Relaxed structures from a DFT study of Al on Zn's site next to a vacancy of Zn in ZnS (F-43m)

They can include metastable forms and reference structures, such as a clean host or a free molecule. Learned potentials proposed many of the starting structures, and made any amorphous part.

A periodic cell (AlS128Zn126, charge -1), relaxed in HSE06:
255
Lattice="-10.8506 10.8506 10.8506 10.8506 -10.8506 10.8506 10.8506 10.8506 -10.8506" pbc="T T T"
S 9.503 9.494 -9.492
Zn 10.86 8.131 -8.127
S 9.495 6.78 -6.78
S 14.922 6.776 -6.773
S 6.78 9.496 -6.777
S 9.479 12.202 -6.797
Zn 10.853 5.422 -5.402
Zn 16.261 5.406 -5.396
Zn 8.141 8.134 -5.418
Zn 13.561 8.132 -5.416
Zn 10.843 10.848 -5.43
Zn 8.127 13.564 -5.429
S 6.779 6.782 -4.069
S 12.212 6.786 -4.072
S 4.07 9.495 -4.067
S 9.493 9.496 -4.069
S 6.78 12.205 -4.067
S 14.922 4.057 -4.037
Zn 5.435 2.718 -2.713
Zn 16.253 2.68 -2.661
Zn 2.714 5.427 -2.712
Zn 8.155 5.425 -2.71
Zn 5.427 8.139 -2.711
Zn 10.851 8.12 -2.71
Zn 8.136 10.848 -2.711
Zn 5.42 13.567 -2.718
Zn 10.902 2.777 -2.645
Zn 13.498 5.373 -2.645
S 4.071 1.358 -1.357
S 9.499 1.356 -1.358
S 1.355 4.07 -1.354
S 6.785 4.07 -1.356
S 4.069 6.781 -1.354
S 9.491 6.784 -1.352
S 14.919 6.776 -1.358
S 1.356 9.495 -1.357
S 6.779 9.496 -1.352
S 12.206 9.491 -1.356
S 4.066 12.209 -1.357
S 4.068 17.63 -1.359
S 14.96 1.315 -1.294
S 12.251 4.024 -1.314
Zn 10.911 5.364 -0.058
Zn 0.01 0.002 -0.002
Zn 5.435 0.003 0.002
Zn 2.718 2.715 -0.001
Zn 8.168 2.716 0.001
Zn 18.969 2.727 -0.032
Zn 5.436 5.424 -0.001
Zn 2.709 8.136 0.001
Zn 8.145 8.13 -0.004
Zn 13.56 8.107 0.001
Zn 10.851 10.84 -0.001
Zn 0.001 10.852 0.001
Zn 5.423 10.853 0.001
Zn 2.71 13.565 0
Zn 0.002 16.273 0.002
Zn 5.423 16.274 0.001
Zn 10.887 0.066 0.067
Zn 16.209 5.388 0.067
S 14.966 -1.308 1.312
S 17.584 1.309 1.312
S 12.245 1.405 1.301
S 14.871 4.031 1.301
S 4.072 -1.358 1.357
S 1.358 1.358 1.356
S 6.785 1.359 1.356
S 4.071 4.07 1.357
S 9.502 4.073 1.356
S 1.349 6.777 1.357
S 6.781 6.783 1.359
S 12.202 6.773 1.356
S -1.354 9.498 1.355
S 4.065 9.495 1.358
S 9.493 9.494 1.359
S 1.356 12.209 1.358
S 6.78 12.21 1.358
S -1.354 14.916 1.359
S 4.066 14.919 1.358
S 1.359 17.629 1.359
Zn 10.905 2.662 2.648
Zn 13.613 5.37 2.648
Zn 5.425 -2.718 2.721
Zn 10.845 -2.691 2.709
Zn 16.294 -2.706 2.71
Zn 2.718 0 2.713
Zn 8.149 0.003 2.714
Zn 18.981 -0.019 2.71
Zn 13.477 0.104 2.674
Zn -0.007 2.712 2.707
Zn 5.436 2.714 2.712
Zn 16.171 2.798 2.674
Zn 2.711 5.423 2.711
Zn 8.157 5.413 2.698
Zn -0.004 8.14 2.716
Zn 5.426 8.135 2.71
Zn 10.862 8.118 2.698
Zn -2.708 10.85 2.721
Zn 8.14 10.849 2.71
Zn 2.712 10.853 2.72
Zn 0.005 13.563 2.727
Zn 5.423 13.563 2.72
Zn -2.706 16.266 2.724
Zn 2.712 16.27 2.727
S 9.497 -4.066 4.067
S 14.924 -4.054 4.054
S 1.359 -1.352 4.068
S 6.78 -1.356 4.069
S 12.224 -1.357 4.059
S 4.071 1.359 4.069
S 9.493 1.363 4.068
S 14.921 1.354 4.063
S 1.35 4.066 4.066
S 6.782 4.076 4.073
S 12.204 4.071 4.055
S 17.632 4.051 4.059
S -1.36 6.778 4.067
S 4.066 6.78 4.069
S 9.491 6.784 4.072
S 14.913 6.782 4.068
S -4.07 9.495 4.069
S 1.352 9.496 4.072
S 6.78 9.496 4.068
S 12.199 9.493 4.073
S -1.351 12.204 4.077
S 4.066 12.209 4.074
S 1.36 14.915 4.082
Zn 10.849 -5.42 5.425
Zn 16.277 -5.418 5.42
Zn 8.134 -2.714 5.427
Zn 13.562 -2.702 5.422
Zn 5.426 -0.003 5.427
Zn 10.852 0.003 5.403
Zn 16.26 0.015 5.422
Zn 2.711 2.711 5.423
Zn 8.145 2.709 5.417
Zn 13.554 2.721 5.398
Zn -0.006 5.426 5.425
Zn 5.427 5.428 5.425
Zn 10.863 5.412 5.403
Zn 16.272 5.424 5.403
Zn -2.712 8.141 5.427
Zn 2.708 8.138 5.423
Zn 8.138 8.137 5.417
Zn 13.566 8.13 5.417
Zn -5.423 10.849 5.427
Zn 10.847 10.848 5.425
Zn 5.423 10.852 5.427
Zn -2.707 13.565 5.435
Zn 0.018 10.865 5.455
Zn 2.715 13.56 5.463
S 9.494 -6.777 6.782
S 14.919 -6.777 6.778
S 6.78 -4.068 6.782
S 12.211 -4.068 6.78
S 4.071 -1.355 6.782
S 9.499 -1.356 6.776
S 1.351 1.356 6.778
S 6.782 1.359 6.781
S 12.207 1.356 6.775
S -1.358 4.064 6.78
S 4.068 4.07 6.782
S 9.493 4.074 6.781
S 14.919 4.068 6.775
S -4.07 6.776 6.776
S 1.351 6.782 6.782
S 6.78 6.793 6.794
S 12.201 6.782 6.781
S -1.359 9.495 6.782
S 4.062 9.494 6.776
S 9.482 9.495 6.794
S -4.071 12.205 6.782
S 1.368 12.204 6.813
S 6.781 12.213 6.776
S -1.361 14.914 6.779
Zn 10.851 -8.131 8.133
Zn 8.123 -5.427 8.146
Zn 10.849 -2.712 8.135
Zn 2.707 -0.01 8.138
Zn 8.139 -0.004 8.133
Zn 13.559 0.005 8.132
Zn -0.003 2.711 8.139
Zn 5.423 2.706 8.137
Zn 10.851 2.711 8.127
Zn -2.714 5.427 8.135
Zn 2.705 5.424 8.133
Zn 8.138 5.42 8.136
Zn 13.564 5.424 8.127
Zn -5.423 8.137 8.133
Zn 5.392 8.136 8.121
Zn 10.856 8.137 8.136
Zn 0.001 8.153 8.146
Zn -8.132 10.852 8.137
Zn 8.139 10.883 8.121
Zn 5.41 -2.728 8.152
Zn -2.698 10.865 8.152
Zn 2.745 10.873 8.19
S 9.496 -9.495 9.497
S 6.769 -6.769 9.499
S 9.494 -4.068 9.493
S 6.783 -1.354 9.49
S -1.357 1.356 9.497
S 4.066 1.353 9.494
S 9.496 1.357 9.491
S -4.07 4.068 9.494
S 1.355 4.07 9.497
S 6.782 4.066 9.495
S 12.204 4.071 9.491
S -1.358 6.781 9.493
S 4.069 6.779 9.497
S 9.488 6.787 9.497
S -9.492 9.493 9.495
S -4.072 9.493 9.49
S 1.343 9.506 9.499
S 6.76 9.515 9.537
Zn 2.71 2.706 10.849
Zn 5.423 5.415 10.849
Zn 2.697 8.157 10.818
Al 5.399 10.876 10.803
Zn 10.837 -5.429 10.852
Zn 8.132 -2.712 10.853
Zn 5.422 -0.011 10.853
Zn -2.712 2.716 10.852
Zn 8.14 2.706 10.853
Zn 0.003 5.439 10.852
Zn -8.132 8.135 10.853
Zn -2.714 8.143 10.853
Zn 8.155 8.12 10.882
S 9.475 -6.795 12.204
S 6.785 -4.06 12.202
S 4.065 -1.36 12.207
S 1.355 1.354 12.208
S 6.782 1.353 12.208
S -1.353 4.075 12.208
S 4.067 4.066 12.206
S -4.073 6.779 12.206
S 1.369 6.8 12.204
S 6.782 6.772 12.209
S -1.366 9.49 12.202
Zn 8.115 -5.421 13.56
Zn 5.421 -2.725 13.565
Zn 2.711 -0.012 13.563
Zn 0.002 2.713 13.561
Zn 5.424 2.706 13.564
Zn -2.716 5.429 13.567
Zn 2.712 5.431 13.558
S -1.356 1.359 14.919
S 4.065 1.353 14.919
S -4.072 4.073 14.922
S 1.359 4.074 14.917
S 6.777 4.065 14.918
Zn -2.714 2.717 16.274
Zn 2.714 2.714 16.274
S 4.066 -1.357 17.632
S 1.355 1.357 17.633

A periodic cell (AlS128Zn126, charge -1), relaxed in DD-r2SCAN (18.4% exact exchange):
255
Lattice="-10.7866 10.7866 10.7866 10.7866 -10.7866 10.7866 10.7866 10.7866 -10.7866" pbc="T T T"
S 9.446 9.438 -9.436
Zn 10.795 8.083 -8.078
S 9.424 12.131 -6.755
S 9.439 6.74 -6.739
S 14.833 6.737 -6.734
S 6.74 9.439 -6.735
Zn 10.789 5.39 -5.369
Zn 16.165 5.377 -5.365
Zn 8.093 8.086 -5.385
Zn 13.481 8.084 -5.383
Zn 10.779 10.784 -5.397
Zn 8.078 13.484 -5.396
S 14.832 4.035 -4.016
S 6.739 6.741 -4.044
S 12.141 6.744 -4.046
S 4.046 9.438 -4.042
S 9.438 9.439 -4.044
S 6.74 12.132 -4.042
Zn 5.402 2.702 -2.696
Zn 2.697 5.396 -2.695
Zn 8.108 5.392 -2.693
Zn 5.395 8.091 -2.693
Zn 10.787 8.071 -2.693
Zn 8.088 10.784 -2.693
Zn 5.388 13.487 -2.702
Zn 16.153 2.668 -2.645
Zn 10.838 2.76 -2.628
Zn 13.419 5.34 -2.628
S 14.831 6.737 -1.351
S 4.043 17.526 -1.351
S 14.861 1.318 -1.284
S 4.046 1.35 -1.349
S 1.346 4.046 -1.346
S 6.744 4.046 -1.348
S 12.184 3.995 -1.302
S 4.044 6.741 -1.345
S 9.437 6.742 -1.342
S 1.348 9.439 -1.349
S 6.739 9.44 -1.343
S 12.133 9.435 -1.348
S 4.042 12.137 -1.348
S 6.74 14.831 -1.349
Zn 10.85 5.329 -0.056
Zn 0.009 0.002 -0.001
Zn 5.403 0.003 0.002
Zn 2.702 2.699 -0.001
Zn 8.12 2.7 0.001
Zn 18.857 2.714 -0.03
Zn 5.403 5.392 -0.001
Zn 2.692 8.089 0.002
Zn 8.098 8.081 -0.003
Zn 13.479 8.059 0.001
Zn 0 10.788 0
Zn 5.39 10.788 0.001
Zn 10.787 10.776 -0.001
Zn 2.693 13.486 0
Zn 0.001 16.178 0.002
Zn 5.39 16.179 0
Zn 10.824 0.068 0.064
Zn 16.111 5.355 0.064
S 4.047 -1.349 1.349
S 14.873 -1.304 1.309
S 17.483 1.306 1.309
S 1.35 1.35 1.349
S 6.744 1.352 1.348
S 12.176 1.399 1.29
S 4.046 4.046 1.35
S 9.446 4.049 1.349
S 14.78 4.002 1.29
S 1.341 6.738 1.349
S 12.129 6.733 1.349
S -1.347 9.442 1.347
S 6.74 6.743 1.352
S 4.04 9.439 1.35
S 9.436 9.438 1.352
S 1.347 12.137 1.35
S 6.739 12.139 1.35
S -1.347 14.829 1.35
S 4.042 14.832 1.35
S 1.35 17.526 1.35
Zn 10.843 2.648 2.631
Zn 13.531 5.336 2.63
Zn 5.393 -2.701 2.704
Zn 10.781 -2.674 2.693
Zn 16.196 -2.691 2.696
Zn 2.702 0.001 2.698
Zn 8.102 0.005 2.697
Zn 18.87 -0.017 2.696
Zn 13.398 0.102 2.658
Zn -0.007 2.697 2.693
Zn 5.404 2.699 2.696
Zn 16.076 2.781 2.658
Zn 2.695 5.392 2.696
Zn 8.109 5.382 2.683
Zn -0.006 8.092 2.7
Zn 5.393 8.088 2.695
Zn 10.797 8.07 2.683
Zn -2.694 10.785 2.704
Zn 2.695 10.789 2.704
Zn 8.09 10.785 2.695
Zn 0.004 13.483 2.711
Zn 5.39 13.484 2.704
Zn -2.691 16.171 2.708
Zn 2.696 16.175 2.711
S 9.441 -4.041 4.042
S 14.835 -4.031 4.032
S 1.351 -1.344 4.044
S 6.741 -1.347 4.044
S 12.152 -1.349 4.035
S 14.834 1.345 4.039
S 4.047 1.352 4.045
S 9.438 1.356 4.043
S 1.342 4.043 4.043
S 12.132 4.047 4.032
S 17.527 4.027 4.035
S 6.742 4.053 4.05
S -1.353 6.738 4.042
S 4.041 6.742 4.046
S 9.434 6.745 4.049
S 14.822 6.74 4.042
S 1.343 9.441 4.048
S 6.738 9.441 4.046
S 12.126 9.437 4.049
S 4.041 12.138 4.05
S -1.345 12.132 4.052
S 1.35 14.828 4.057
Zn 10.784 -5.388 5.393
Zn 16.181 -5.387 5.39
Zn 8.086 -2.696 5.394
Zn 13.481 -2.686 5.391
Zn 5.395 -0.002 5.395
Zn 10.788 0.004 5.37
Zn 16.164 0.015 5.391
Zn 2.695 2.696 5.392
Zn 8.098 2.694 5.384
Zn 13.474 2.705 5.365
Zn -0.007 5.395 5.393
Zn 5.394 5.397 5.394
Zn 10.798 5.381 5.371
Zn 16.174 5.391 5.37
Zn -2.698 8.092 5.394
Zn 2.69 8.092 5.393
Zn 8.089 8.09 5.386
Zn 13.485 8.081 5.384
Zn -5.393 10.784 5.395
Zn 0.016 10.801 5.422
Zn 5.389 10.79 5.396
Zn 10.782 10.785 5.394
Zn -2.692 13.484 5.404
Zn 2.697 13.482 5.43
S 9.437 -6.737 6.742
S 14.83 -6.738 6.738
S 6.74 -4.042 6.741
S 12.138 -4.044 6.74
S 4.046 -1.346 6.741
S 9.443 -1.347 6.735
S 1.343 1.348 6.738
S 12.135 1.349 6.735
S 6.742 1.352 6.741
S -1.351 4.04 6.74
S 4.043 4.047 6.743
S 14.83 4.044 6.735
S 9.436 4.051 6.741
S -4.048 6.736 6.735
S 1.342 6.742 6.742
S 12.128 6.742 6.741
S -1.352 9.439 6.741
S 4.036 9.44 6.738
S -4.049 12.132 6.741
S 6.738 12.143 6.738
S -1.352 14.825 6.741
S 6.739 6.754 6.755
S 9.425 9.44 6.755
S 1.357 12.133 6.771
Zn 10.786 -8.083 8.086
Zn 8.074 -5.394 8.097
Zn 5.379 -2.711 8.103
Zn 10.784 -2.695 8.087
Zn 2.69 -0.01 8.09
Zn 8.091 -0.003 8.085
Zn 13.479 0.005 8.085
Zn -0.003 2.695 8.091
Zn 5.391 2.69 8.089
Zn 10.787 2.695 8.079
Zn -2.699 5.395 8.087
Zn 2.689 5.393 8.086
Zn 8.089 5.388 8.088
Zn 13.484 5.392 8.079
Zn -5.392 8.088 8.085
Zn 0 8.105 8.097
Zn 5.36 8.089 8.074
Zn 10.79 8.089 8.088
Zn -8.085 10.788 8.089
Zn -2.684 10.8 8.103
Zn 2.724 10.813 8.142
Zn 8.089 10.819 8.074
S 9.438 -9.438 9.442
S 6.729 -6.728 9.442
S 9.437 -4.043 9.436
S 6.742 -1.346 9.433
S -1.349 1.348 9.441
S 4.042 1.346 9.438
S 9.439 1.349 9.435
S 1.346 4.046 9.441
S 6.741 4.042 9.439
S 12.131 4.047 9.435
S -1.351 6.741 9.437
S 4.044 6.74 9.442
S 9.431 6.748 9.441
S -9.437 9.438 9.439
S -4.049 9.436 9.433
S 1.334 9.45 9.442
S -1.345 12.134 9.436
S 6.719 9.46 9.48
Al 5.361 10.818 10.742
Zn 10.772 -5.397 10.788
Zn 8.083 -2.697 10.789
Zn 5.389 -0.011 10.789
Zn -2.696 2.7 10.788
Zn 2.693 2.69 10.786
Zn 8.091 2.69 10.789
Zn 0.002 5.407 10.788
Zn 5.39 5.383 10.786
Zn -8.085 8.088 10.789
Zn -2.698 8.096 10.789
Zn 2.678 8.108 10.757
Zn 8.105 8.073 10.817
S 9.419 -6.754 12.134
S 6.743 -4.037 12.129
S 4.04 -1.352 12.135
S 1.346 1.346 12.136
S 6.741 1.345 12.136
S 4.042 4.043 12.135
S -1.346 4.052 12.136
S -4.05 6.74 12.134
S 6.741 6.733 12.138
S 1.36 6.76 12.134
S -1.357 9.436 12.129
Zn 8.066 -5.388 13.48
Zn 5.388 -2.71 13.484
Zn 2.694 -0.012 13.483
Zn 0 2.697 13.482
Zn 5.392 2.69 13.484
Zn -2.7 5.398 13.487
Zn 2.695 5.399 13.479
S 6.739 -1.348 14.831
S 4.04 1.346 14.832
S -1.35 1.351 14.833
S -4.049 4.05 14.834
S 1.349 4.05 14.83
S 6.736 4.041 14.831
Zn -2.7 2.702 16.179
Zn 2.697 2.697 16.179
S 4.04 -1.35 17.528
S 1.345 1.349 17.53

A periodic cell (AlS128Zn126, charge -1), relaxed in r2SCAN:
255
Lattice="-10.7804 10.7804 10.7804 10.7804 -10.7804 10.7804 10.7804 10.7804 -10.7804" pbc="T T T"
S 9.44 9.433 -9.43
Zn 10.788 8.079 -8.074
S 9.418 12.125 -6.75
S 9.433 6.736 -6.735
S 14.824 6.733 -6.73
S 6.735 9.434 -6.731
Zn 10.782 5.388 -5.367
Zn 16.155 5.373 -5.362
Zn 8.088 8.081 -5.382
Zn 13.473 8.079 -5.38
Zn 10.773 10.778 -5.394
Zn 8.074 13.477 -5.392
S 14.822 4.033 -4.013
S 6.735 6.737 -4.041
S 12.134 6.74 -4.043
S 4.044 9.433 -4.039
S 9.432 9.434 -4.041
S 6.736 12.126 -4.039
Zn 5.399 2.7 -2.695
Zn 2.695 5.392 -2.694
Zn 8.103 5.389 -2.692
Zn 5.392 8.086 -2.692
Zn 10.781 8.067 -2.692
Zn 8.083 10.778 -2.692
Zn 5.384 13.48 -2.701
Zn 16.144 2.665 -2.645
Zn 10.833 2.76 -2.626
Zn 13.409 5.337 -2.626
S 4.041 17.516 -1.35
S 4.044 1.35 -1.348
S 9.439 1.348 -1.35
S 14.844 1.326 -1.283
S 1.345 4.044 -1.345
S 6.741 4.043 -1.347
S 12.183 3.987 -1.296
S 4.042 6.738 -1.344
S 9.433 6.737 -1.341
S 14.822 6.731 -1.349
S 1.347 9.434 -1.348
S 6.735 9.434 -1.342
S 12.126 9.429 -1.347
S 4.039 12.13 -1.348
S 6.736 14.823 -1.348
Zn 10.844 5.326 -0.058
Zn 0.009 0.002 -0.001
Zn 5.4 0.003 0.002
Zn 2.7 2.698 -0.001
Zn 8.115 2.698 0.001
Zn 5.4 5.389 -0.001
Zn 2.691 8.084 0.002
Zn 8.093 8.076 -0.003
Zn 13.471 8.054 0.001
Zn 0 10.782 0.001
Zn 5.387 10.782 0.001
Zn 10.781 10.77 -0.001
Zn 2.692 13.478 0
Zn 0.001 16.169 0.003
Zn 5.387 16.17 0.001
Zn 10.818 0.068 0.066
Zn 16.101 5.351 0.066
S 4.045 -1.348 1.348
S 14.859 -1.305 1.313
S 1.349 1.35 1.348
S 17.475 1.311 1.313
S 6.741 1.351 1.347
S 12.174 1.405 1.285
S 4.044 4.044 1.349
S 9.442 4.047 1.347
S 14.765 3.995 1.284
S 1.34 6.734 1.348
S 12.123 6.727 1.347
S -1.347 9.436 1.347
S 4.038 9.434 1.349
S 1.346 12.13 1.349
S 6.736 12.131 1.349
S -1.346 14.82 1.35
S 4.039 14.823 1.349
S 1.349 17.516 1.35
S 6.737 6.739 1.351
S 9.431 9.432 1.351
Zn 10.836 2.645 2.629
Zn 13.525 5.333 2.629
Zn 5.39 -2.7 2.703
Zn 10.774 -2.673 2.692
Zn 16.186 -2.69 2.695
Zn 2.7 0.001 2.696
Zn 8.097 0.004 2.696
Zn 18.859 -0.017 2.695
Zn 13.386 0.103 2.657
Zn -0.007 2.696 2.691
Zn 5.401 2.697 2.695
Zn 16.067 2.783 2.657
Zn 2.693 5.389 2.694
Zn 8.105 5.378 2.681
Zn -0.005 8.088 2.699
Zn 5.391 8.083 2.693
Zn 10.791 8.065 2.681
Zn -2.692 10.779 2.703
Zn 2.693 10.783 2.702
Zn 8.086 10.779 2.693
Zn 0.004 13.475 2.709
Zn 5.387 13.476 2.702
Zn -2.69 16.162 2.706
Zn 2.694 16.166 2.709
S 9.435 -4.039 4.04
S 14.825 -4.029 4.03
S 1.35 -1.344 4.042
S 6.736 -1.346 4.042
S 12.144 -1.347 4.033
S 14.824 1.345 4.036
S 4.044 1.351 4.043
S 9.433 1.356 4.04
S 1.342 4.041 4.041
S 12.125 4.045 4.028
S 17.517 4.026 4.033
S 6.738 4.05 4.047
S -1.352 6.735 4.04
S 4.039 6.737 4.043
S 9.429 6.74 4.046
S 14.814 6.736 4.039
S 1.342 9.435 4.045
S 6.734 9.435 4.043
S 12.119 9.431 4.047
S 4.038 12.131 4.047
S -1.344 12.125 4.05
S 1.35 14.82 4.055
Zn 10.778 -5.385 5.39
Zn 16.172 -5.384 5.387
Zn 8.081 -2.695 5.391
Zn 13.473 -2.685 5.388
Zn 5.391 -0.002 5.392
Zn 10.781 0.004 5.368
Zn 16.154 0.015 5.387
Zn 2.693 2.694 5.389
Zn 8.093 2.692 5.381
Zn 13.466 2.703 5.362
Zn -0.006 5.392 5.39
Zn 5.391 5.393 5.39
Zn 10.792 5.377 5.368
Zn 16.165 5.389 5.368
Zn -2.696 8.088 5.391
Zn 2.689 8.087 5.389
Zn 8.085 8.085 5.382
Zn 13.478 8.077 5.381
Zn -5.389 10.778 5.392
Zn 0.016 10.795 5.419
Zn 5.386 10.783 5.392
Zn 10.777 10.778 5.39
Zn -2.69 13.477 5.401
Zn 2.696 13.474 5.427
S 9.431 -6.733 6.739
S 14.822 -6.734 6.735
S 6.736 -4.04 6.738
S 12.131 -4.041 6.737
S 4.044 -1.346 6.738
S 9.437 -1.346 6.732
S 1.343 1.347 6.735
S 12.128 1.348 6.731
S 6.738 1.351 6.737
S -1.35 4.039 6.737
S 4.041 4.044 6.739
S 9.431 4.048 6.737
S 14.821 4.042 6.731
S -4.045 6.733 6.732
S 1.342 6.739 6.739
S 6.736 6.749 6.75
S 12.122 6.738 6.737
S -1.351 9.434 6.738
S 4.034 9.435 6.733
S 9.421 9.434 6.75
S -4.046 12.126 6.738
S 6.734 12.136 6.733
S -1.351 14.816 6.737
S 1.356 12.127 6.768
Zn 10.78 -8.079 8.081
Zn 8.069 -5.392 8.093
Zn 5.375 -2.71 8.1
Zn 10.777 -2.694 8.083
Zn 2.689 -0.01 8.086
Zn 8.085 -0.003 8.081
Zn 13.47 0.005 8.08
Zn -0.003 2.694 8.087
Zn 5.387 2.689 8.084
Zn 10.781 2.694 8.075
Zn -2.698 5.392 8.083
Zn 2.687 5.39 8.081
Zn 8.085 5.385 8.083
Zn 13.476 5.389 8.075
Zn -5.388 8.084 8.081
Zn 0 8.101 8.093
Zn 5.357 8.083 8.068
Zn 10.785 8.084 8.083
Zn -8.08 10.782 8.084
Zn -2.681 10.795 8.099
Zn 2.724 10.806 8.135
Zn 8.086 10.813 8.068
S 9.433 -9.432 9.436
S 6.723 -6.724 9.437
S 9.431 -4.041 9.431
S 6.738 -1.345 9.428
S -1.349 1.347 9.436
S 4.039 1.345 9.432
S 9.434 1.348 9.43
S 1.345 4.044 9.436
S 6.737 4.04 9.434
S 12.125 4.045 9.43
S -1.35 6.738 9.431
S 4.041 6.736 9.436
S 9.426 6.743 9.435
S -9.431 9.432 9.434
S -4.046 9.432 9.428
S 1.333 9.446 9.437
S 6.718 9.451 9.47
Al 5.357 10.812 10.735
Zn 8.066 -8.067 10.75
Zn 10.766 -5.393 10.782
Zn 8.078 -2.695 10.783
Zn 5.386 -0.011 10.783
Zn -2.695 2.698 10.782
Zn 2.692 2.689 10.78
Zn 8.087 2.689 10.782
Zn 0.002 5.403 10.782
Zn 5.387 5.38 10.779
Zn -8.08 8.083 10.783
Zn -2.696 8.092 10.783
Zn 2.676 8.103 10.75
Zn 8.101 8.068 10.81
S 9.414 -6.749 12.127
S 6.738 -4.035 12.122
S 4.038 -1.352 12.128
S 1.345 1.345 12.129
S 6.737 1.344 12.129
S -1.345 4.049 12.129
S 4.039 4.04 12.128
S -4.047 6.736 12.127
S 6.736 6.729 12.131
S 1.358 6.755 12.127
S -1.356 9.431 12.122
Zn 8.062 -5.385 13.473
Zn 5.385 -2.708 13.476
Zn 2.692 -0.012 13.475
Zn 0 2.696 13.474
Zn 5.388 2.689 13.477
Zn -2.699 5.394 13.479
Zn 2.693 5.396 13.471
S 6.735 -1.348 14.823
S 4.038 1.345 14.823
S -1.348 1.35 14.823
S -4.046 4.047 14.826
S 1.348 4.047 14.822
S 6.733 4.039 14.823
Zn -2.698 2.7 16.169
Zn 2.695 2.696 16.169
S 4.039 -1.349 17.518
S 1.345 1.348 17.519
